First-principles data

nonstoichiometric perovskite SrTiO3 missing 1 Sr and 1 O per 8-formula-unit supercell, lowest-energy configuration found, relaxed at zero stress, space group Cm, pseudocubic axes a ≤ b ≤ c, single domain, clamped, 0 K by r2SCAN+rVV10 with PBEsol's Born charges and ε∞ (remark: this method missed its lab check; functionals disagree on whether it's polar; seems to include a switch that may be irreversible; the cell is polar, so this may be a frozen ferroelectric's response; omits the quantum motion that keeps real SrTiO3 non-polar) → permittivity between fields of ±1 MV/cm (along c) 165, polarization induced by 1 MV/cm (along c, in the stiffer sense) 8.17 μC/cm², energy density stored at 1 MV/cm (along c, in the stiffer sense) 3.34 J/cm³, polarization induced by 1 MV/cm (along c, in the softer sense) 20.90 μC/cm², energy density stored at 1 MV/cm (along c, in the softer sense) 3.49 J/cm³
interstitial molecular H2 in amorphous In-Ga-Zn-O with In:Ga:Zn of 2:1:2, mean over sites beside voids by r2SCAN + transition-state theory (remark: a learned potential made the glass; not checked against measurements) → log10 of the lowest-barrier hop's rate per second (charge 0, from H2 to one H on metal and a hydroxyl, at 100 °C) 7.6, log10 of the lowest-barrier hop's rate per second (charge 0, from H2 to one H on metal and a hydroxyl, at 250 °C) 8.8, log10 of the lowest-barrier hop's rate per second (charge 0, from H2 to one H on metal and a hydroxyl, at 400 °C) 9.5
a C dangling bond (backed by three Si) near the interface of SiO2 on the polar faces of 4H-SiC (model 3), 0.8 Å into the 4H-SiC from interface 2, the C face, (000-1), of 4H-SiC against SiO2, total charge 0, reaction: C• + H2 → C-H + H by r2SCAN (remark: one path at one site in one model; the same calculation in HSE06 missed its lab check) → forward barrier 0.07 eV, reverse barrier 0.18 eV, reaction energy (final less initial state) -0.11 eV
hydroxylated α-Al2O3(0001), with 15.3 bridging OH per nm², band of the antisymmetric Mo-F stretch of F bonded to Mo (mixed with the Mo-O stretch of OH bonded to Mo; bend of OH bonded to two Al; the higher in wavenumber of 2 such; one mode per cell) at the reacting site after the step O-MoF5* + H2O → O-MoF4(OH)* + HF (earlier: MoF6 binds at O-H and loses F as HF), 1.4 nm² cell by rev-vdW-DF2 (remark: not checked against measurements; the product may have lower forms; less sure, as it couples to atoms that were held) → infrared intensity (per cell, field normal to the surface) 4.3 km/mol
gas-phase dissociative electron attachment e⁻ + FeCp(OH) → Fe(OH) + Cp⁻ by ωB97M-V//ωB97X-D3(BJ) (remark: not checked against measurements; a ground state's spin is unsure) → thermochemical threshold energy at 0 K 1.95 eV
bare (0001) face of ruthenium, bis(ethylcyclopentadienyl)ruthenium adsorbed on a full inhibitor layer of methanesulfonic acid (bound by MeSO3H → CH3SO3* + ½ H2; 5.7 per nm²), less one molecule per cell,, supercell area 1.57 nm², p_gas = 10 Pa by transition-state theory on rev-vdW-DF2//r2SCAN+rVV10 (remark: not checked against measurements; with estimated vibrations) → log10 of the equilibrium fractional coverage by the intact molecule, ignoring reactions (250 °C) -8.3
the gas-phase reaction YCl2(OSiMe3) → YCl2 + OSiMe3 by a collision-limit estimate on ωB97M-V//PBE0-D3(BJ) (remark: not checked against measurements) → log10 of an upper bound on the high-pressure rate constant in s⁻¹ (200 °C) -43.9, log10 of an upper bound on the high-pressure rate constant in s⁻¹ (300 °C) -33.0, log10 of an upper bound on the high-pressure rate constant in s⁻¹ (400 °C) -25.3
gas-phase electron-impact dissociative ionization e + SOBr → SBr⁺ + O + 2e by CCSD(T)//ωB97X-D3(BJ) (remark: not checked against measurements) → thermochemical threshold energy at 0 K 13.94 eV
a-InZnO (In:Zn = 5:1), Zn atom (neighbours O at 1.88, 1.98, 1.98 and 2.05 Å; H at 1.75 Å; nearest metal In at 2.91 Å; 1.75 Å from the defect) at interstitial H (charge 0; as H on metal; nearest metals Zn at 1.7 Å, In at 2.1 Å, In at 3.0 Å, In at 3.1 Å and In at 3.2 Å) by r2SCAN (remark: a learned potential made the glass; the structure isn't a minimum in HSE06; the isotropic part lacks core polarization; this form is never the stable one in HSE06) → isotropic ⁶⁷Zn hyperfine coupling -72.4 MHz, principal ⁶⁷Zn hyperfine value (smallest in size) -58.5 MHz, principal ⁶⁷Zn hyperfine value (middle in size) -65.1 MHz, principal ⁶⁷Zn hyperfine value (largest in size) -93.6 MHz
gaseous GeH3(tBu)⁺, doublet, cation of: (tert-butyl)germane by ωB97X-D3(BJ) → Hirshfeld charge on the Ge atom 0.49 e, Hirshfeld charge on each lone H on the central Ge 0.00 e, Hirshfeld charge on the tert-butyl ligand 0.53 e, Hirshfeld spin population on the Ge atom 0.26, Hirshfeld spin population on each lone H on the central Ge 0.02, Hirshfeld spin population on the tert-butyl ligand 0.68
wurtzite GaN doped with 4.17% In on the cation sites, cell and ions relaxed to zero stress, single Ga46In2N48 SQS cell by LDA (remark: not checked against measurements) → lattice constant a 3.167 Å, lattice constant c 5.162 Å
gaseous Re(CO)5Br, from the crystal with space group Pnma, 4 formula units per primitive cell by rev-vdW-DF2 → dipole moment 2.45 D, lowest harmonic wavenumber 47 cm-1, mean Re-Br bond length 2.632 Å, mean Re-C bond length 1.995 Å
tetragonal (P42/nmc) HfO2 with Al on 18.8% of the cation sites and compensating vacancies on 4.69% of the O sites, stress-free, one quasi-random Hf26Al6O61 cell by HSE06 on r2SCAN+rVV10 geometries (remark: the same calculation in r2SCAN+rVV10 missed its lab check; the polar phase is strongly distorted; the tetragonal cell is distorted, and is tetragonal only on average) → energy relative to the polar Pca21 phase -79.0 meV per formula unit
amorphous MoO3 with 4.1 × 10¹⁴ OH/cm² (model of Mo native oxide), tetrakis(dimethylamido)hafnium adsorbed on a full inhibitor layer of acetic acid (bound by AcOH + OH* → C2H3O2* + H2O; 4.1 per nm²), cell footprint 1.46 nm² by HSE06-D3(BJ)//r2SCAN+rVV10 (remark: not checked against measurements; a structure isn't fully relaxed; includes a rearrangement of the surface; one patch of a glass that a learned potential made; the reference layer relaxed to a lower form) → molecular adsorption energy (negative if bound) -1.63 eV
gaseous CCl2I⁻, anion of: dichloroiodomethyl radical by ωB97M-V//ωB97X-D3(BJ) → ground-state spin multiplicity 1
CuAu-ordered Ga0.5Al0.5As, interstitial hydrogen (H_i), chemically ordered alloy by r2SCAN with HSE06 band edges (remark: a lower state may be missing) → highest stable charge 1 e, lowest stable charge -1 e
hydrogen-terminated germanium (111) with one Ge-H bond per top-layer atom, etch step (*Ge)GeH3 + H(g) → *Ge• + GeH4(g) (H• breaking the last Ge-Ge back bond; once the site has reacted with 2 H2), computational cell spanning 1.25 nm² in the surface plane by r2SCAN+rVV10 (remark: its k-points omit Γ, so the gap may be too wide) → highest occupied level of the slab (before the step, relative to vacuum) -4.74 eV, lowest unoccupied level of the slab (before the step, relative to vacuum) -3.20 eV
WCl6 adsorbed at the bare (110) facet of RuAl, not dissociated, surface concentration 1.00E14 cm-2 by r2SCAN+rVV10 (remark: at best metastable, as a reacted form is lower in r2SCAN+rVV10) → shortest bond from adsorbate Cl to surface Ru 2.40 Å, shortest bond from adsorbate Cl to surface Al 2.54 Å, largest change in W-Cl bond length on adsorption 0.220 Å
additional tantalum atom in the amorphous Ta2N matrix, initially placed in the largest voids and relaxed, averaged over sites by r2SCAN (remark: this method missed its lab check; a learned potential made the glass; other atoms move most in some hops; the glass settled further at some sites; some hops don't start from their lowest state; single hops understate the barrier to diffusion) → barrier of the easiest single hop 2.01 eV, solution energy at the easiest hop's saddle (against bulk Ta) 2.11 eV
amorphous SiO2 (low density), one HF molecule, one amorphous cell, at its Si13O13 ring bottleneck, nearest atom 2.92 Å from the center in the gas-free matrix, minimum penetrant–matrix distance H–O 2.60 Å by transition-state theory on r2SCAN+rVV10 (remark: not checked against measurements; the glass is a bond-switching model; a lower path may be missing; uncertain by an order of magnitude or more; a real film may be far more permeable) → log10 of the permeability in mol/(m s Pa) (that cell's, dilute gas, 200 °C) -11.0, log10 of the permeability in mol/(m s Pa) (that cell's, dilute gas, 400 °C) -11.5, log10 of the permeability in mol/(m s Pa) (that cell's, dilute gas, 900 °C) -11.9
CN adsorbed on Si-terminated ZrSi2(021) (axes c < a < b) by rev-vdW-DF2 → shortest bond from adsorbate C to surface Si 1.84 Å, shortest bond from adsorbate C to surface Zr 2.46 Å, shortest bond from adsorbate N to surface Zr 2.47 Å, C-N bond length within the adsorbate 1.19 Å
a 4-atom Ti cluster on monolayer 1T-HfS2, lowest heaped or upright form by r2SCAN+rVV10 → shortest Ti-Ti distance within the cluster 2.56 Å, shortest distance to a surface S atom 2.32 Å, net Bader charge on the cluster 3.01 e, net Hirshfeld spin moment on the cluster 1.5 μB, adhesion energy against the free cluster frozen in this shape (positive if bound) 9.43 eV
Ru monomer on bare RuO2(110), unreacted adsorbed state by r2SCAN+rVV10 (remark: this method missed its lab check; the slab's magnetism may be an artefact) → binding energy against the free atom (positive if bound) 3.59 eV
the fourth transition state in the aqueous cleavage of the Si-O bond of Si(OSiH3)2(OH)-OSiH3 (a cluster model of SiO2) by water (helped by H2PO4⁻), 3 further explicit waters, etchant at 1 mol/L, associative path; at this point: Si-O breaks by ωB97M-V/SMD//B3LYP-D4 → Si-O Wiberg bond order (bond to the leaving group) 0.21, intrinsic atomic orbital charge on the central Si 1.89 e, intrinsic atomic orbital charge on the leaving O -0.87 e